transition-state theory on HSE06-D3(BJ)//r²SCAN+rVV10 gives the etch step (*Si)3Si• + HCl(g) → (*Si)3SiCl + H(g) (the dangling bond taking Cl from HCl) on Si(111) terminated with one F per outermost Si atom (simulation cell with a 1.15 nm² cross-section parallel to the surface) (remark: this method missed its lab check on barriers; semilocal DFT tends to lower or remove radicals' barriers) a log10 of the rate of crossing the barrier in s⁻¹ (from the gas at 1 Torr, per free site, 25 °C) of -6.0, a log10 of the rate of crossing the barrier in s⁻¹ (from the gas at 1 Torr, per free site, 250 °C) of -1.7, a log10 of the rate of crossing the barrier in s⁻¹ (from the gas at 1 Torr, per free site, 600 °C) of 0.8, a log10 of the rate constant of crossing the barrier in s⁻¹ (from the adsorbed state, 25 °C) of -1.0, a log10 of the rate constant of crossing the barrier in s⁻¹ (from the adsorbed state, 250 °C) of 4.9 and a log10 of the rate constant of crossing the barrier in s⁻¹ (from the adsorbed state, 600 °C) of 8.1.

transition-state theory on ωB97M-V//r²SCAN+rVV10 with a CCSD(T) cluster correction gives the reaction O-H* + Si2Cl6 → O-Si(SiCl3)Cl2* + HCl (first ligand exchange; SiCl3 = trichlorosilyl) on amorphous SiO2 with 4.1 OH per nm² (1.45 nm² cell) (remark: r2SCAN+rVV10 missed its lab check on barriers; one patch of a glass that a learned potential made) a log10 of the rate of crossing the barrier in s⁻¹ (from the gas at 1 Torr, per free site, 100 °C) of -3.2, a log10 of the rate of crossing the barrier in s⁻¹ (from the gas at 1 Torr, per free site, 200 °C) of -2.7, a log10 of the rate of crossing the barrier in s⁻¹ (from the gas at 1 Torr, per free site, 300 °C) of -2.3, a log10 of the rate of crossing the barrier in s⁻¹ (from the gas at 1 Torr, per free site, 400 °C) of -2.1, a log10 of the rate constant of crossing the barrier in s⁻¹ (from the adsorbed state, 100 °C) of -1.1 and a log10 of the rate constant of crossing the barrier in s⁻¹ (from the adsorbed state, 200 °C) of 1.6.

transition-state theory on r²SCAN+rVV10 gives the etch step (*Si)2(*SiH)GeH + H2O(g) → (*Si)(*SiH)GeH(OH) + *SiH (H2O breaking the Ge-Si back bond) on Si0.5Ge0.5(100)-2×1 capped with one H per dimer atom (one Ge at the site coordinated before the step to H at 1.54 Å and Si at 2.40, 2.41 and 2.44 Å, 1.22 nm² simulation cell) (remark: this method missed its lab check on barriers; one random arrangement of the alloy) a log10 of the rate of crossing the barrier in s⁻¹ (from the gas at 1 Torr, per free site, 25 °C) of -23.9, a log10 of the rate of crossing the barrier in s⁻¹ (from the gas at 1 Torr, per free site, 250 °C) of -12.6, a log10 of the rate of crossing the barrier in s⁻¹ (from the gas at 1 Torr, per free site, 600 °C) of -6.5, a log10 of the rate constant of crossing the barrier in s⁻¹ (from the adsorbed state, 25 °C) of -18.0 and a log10 of the rate constant of crossing the barrier in s⁻¹ (from the adsorbed state, 250 °C) of -5.5.